DFT results

Q: What does DFT-PBEsol give for SrAg₅In (I-4m2)?
A: The bulk modulus is 78 GPa.

Task: estimate the Stillinger-Weber (force field) result for Cd₃ZnTe₃S (Pmm2).
Answer: bulk modulus 52 GPa

Q: What does SevenNet-0 (machine-learned potential) give for BeSiAs₂ (Pna2₁)?
A: The bulk modulus is 68 GPa.

Q: What does DFT-PBEsol give for SrAuGe₃ (I4mm)?
A: The bulk modulus is 75 GPa.

Task: estimate the PET-OMat-S (machine-learned potential) result for NaAgHgSiSeTe₃ (P1).
Answer: bulk modulus 16 GPa

Q: What does PET-OMat-S (machine-learned potential) give for Ba4SbCl5 (Immm)?
A: The bulk modulus is 22 GPa.

Q: What does DFT-PBEsol give for PtPdSi (F-43m)?
A: The bulk modulus is 209 GPa.

Q: What does DFT-PBEsol give for CdSnTeO₆ (P312)?
A: The bulk modulus is 118 GPa.